First-principles data

crystal, space group, case, functional, remark, result
gas-phase dissociative electron attachment e⁻ + NbCl5(SMe2) → NbCl5⁻ + Me2S, -, -, r2SCAN-D4//ωB97X-D3(BJ), not checked against measurements, thermochemical threshold energy at 0 K -2.13 eV
diamond cubic silicon, #227, "complex of Pt at a substitutional site and a Na interstitial, charge -1, atom: Si with 3 Si at 2.28 to 2.48 Å, 1 Pt at 2.36 Å and 1 Na at 2.54 Å, 2.4 Å from the defect", HSE06 ΔSCF on r2SCAN geometries, such values missed their lab check; the ground state's spin is unsure; one k-point can split like atoms by about 0.3 eV; the frozen core may make Si's shifts 10 to 20% too large, core-level Si 2p binding-energy shift (relative to the perfect crystal) -0.54 eV
zinc-blende BP, F-43m, "W on B's site, neutral, 1 unpaired electron, 1e20 defects/cm³", r2SCAN + T-matrix and Boltzmann transport, "this method missed its lab check; leaves out scattering by the defect's spin or reorientation; rough, as its electronic state depends on the k-points; the force constants are rough; sensitive to a small gap between the defect's levels", mean phonon-defect scattering rate from the force-constant change alone (1.5 THz) 0.23 ns⁻¹; mean phonon-defect scattering rate from the force-constant change alone (2 THz) 0.72 ns⁻¹; mean phonon-defect scattering rate from the force-constant change alone (3 THz) 3.7 ns⁻¹; mean phonon-defect scattering rate from the force-constant change alone (4 THz) 12 ns⁻¹; mean phonon-defect scattering rate from the force-constant change alone (6 THz) 160 ns⁻¹; mean phonon-defect scattering rate from the force-constant change alone (8 THz) 190 ns⁻¹
atomic Si adsorbed on Co/Si-terminated CoSi(100) precovered with 13.7 Si per nm², -, 1.17 nm² cell, rev-vdW-DF2, this method missed its lab check on clean surfaces; the surface itself rearranges, formation energy (against SiH4(g) and H2(g)) 0.03 eV; change in adsorption energy from the clean surface (positive if weaker) 0.34 eV
"In-Ga-Zn oxide (amorphous, 1:3:6 metal atomic ratio)", -, "O atom (bonded to 1 In, 1 Ga and 2 Zn; 3.10 Å from the defect) at an O vacancy holding one H (charge +1; as H on metal; the missing O was bonded to 1 Ga and 3 Zn; nearest metals Ga at 1.7 Å, Zn at 2.0 Å, Zn at 2.1 Å, Zn at 2.6 Å and Zn at 3.4 Å)", r2SCAN meta-GGA, such values missed their lab check; a learned potential made the glass, quadrupole coupling C_Q of ¹⁷O 3.52 MHz; field-gradient asymmetry η 0.71
MoP (molybdenum phosphide), #187, "Hf impurity, rich limits set by the pure elements or spontaneous vacancies, ignoring other compounds", PBEsol on r2SCAN geometries, the same calculation in r2SCAN missed its lab check; this route is in doubt, "equilibrium activation energy of diffusion by Mo vacancies, from its most stable site (Mo-rich) 6.53 eV; equilibrium activation energy of diffusion by Mo vacancies, from its most stable site (P-rich) 5.01 eV"
clean (001) surface of germanium with 2×1 periodicity, -, "reaction SiH2Cl2(g) → SiHCl2* + H* (dissociative adsorption; SiHCl2 goes to the B atom and H to the Ge atom) at the two atoms of one dimer (bare Ge and bare B), 2.56 nm² cell", r2SCAN+rVV10, one fragment hasn't reached its own site; other bonds change too, zero-point correction to the reaction energy (from the separated reactants to the product) -0.01 eV
bixbyite indium(III) oxide, -, substitutional As impurity at the O site, HSE06 hybrid DFT, an unsure finite-size correction; the carriers may be the host's own; a charge may not be stable; the host's gap may be too narrow; not checked against measurements, transition level above valence band (+7/+5) 0.55 eV; transition level below conduction band (+7/+5) 2.06 eV